Simulation summary

With DFT-PBEsol, we obtain for CaY8 [I4/mmm] (remark: without LO-TO splitting) a highest Γ-point phonon frequency of 159 cm-1.
Calculations on Na5HCl2F2 [C2/m] with DFT-PBEsol yield an electron effective mass m* of 0.73 m_e.
Calculations on Ni substituting for Co (6-fold site) in Hf4Co7Ge6 [Im-3m] (14.3% Ni) with DFT (LDA) yield a DOS near EF (about ±0.4 eV) of 0.581 states/eV per atom.
Calculations on a Br substitutional on As (6-fold site) in WAs2 [C2/m] (1 in 24) with DFT-PBEsol (remark: doubtful: the cell isn't fully relaxed) yield a DOS near EF (about ±0.4 eV) of 0.478 states/eV per atom.
Calculations on Sc substituting for Cu in triclinic CuWO4 [P-1] (1 in 4) with DFT-PBEsol (remark: not the ground state) yield a substitution energy E_sub of -7.99 eV.
Calculations on Sc3Hf2ZrRu3Ir3 [Imm2] with DFT-r2SCAN yield a DOS near EF (about ±0.4 eV) of 0.284 states/eV per atom, an isotropic shear modulus μ (Hill approximation) of 95.03 GPa, a modulus of elasticity (Hill average) of 244.8 GPa, a mixing enthalpy with respect to F-43m ScZrRuIr and F-43m ScHfRuIr of 0.671 meV atom⁻¹, a Poisson's ratio νH in the Hill approximation of 0.288 and a longitudinal sound velocity vl (polycrystalline) of 5.149 km/s.
Calculations on AlSiCN (11-20) [P3m1] (10.8 Å film) with HSEsol yield a conduction band minimum below the vacuum level of 2.93 eV.
With MACE-MPA-0 (machine-learned potential), we obtain for a Fe substitutional on Ni in Y2NiGe3 [P6/mmm] (1 in 4) a substitution energy E_sub of 1.02 eV.
With DFT-PBEsol, we obtain for a neutral Cu vacancy (10-fold site) in Co3Cu3Al8 [P-1] (28-atom cell, from the pure elements) (remark: doubtful: it relaxed to a cell whose proportions differ from the given one's by over 8%) a formation energy of 1.04 eV.
Calculations on a neutral Al vacancy (site 1 of 5) in ordered In0.125Al0.875N [Cm] (32-atom cell, from the pure elements) with DFT-PBEsol (remark: doubtful) yield a formation energy of 9.00 eV.
With DFT-PBEsol, we obtain for Ta4SnC2P (11-20) [P-6m2] (8.1 Å film) a DOS near EF (about ±0.2 eV) of 0.594 states/eV per atom.
With SG4, we obtain for GaO (110) [Imm2] (11.5 Å film) (remark: doubtful: it includes the strain energy of another functional's geometry) a surface energy per unit area of 1.90 J m-2.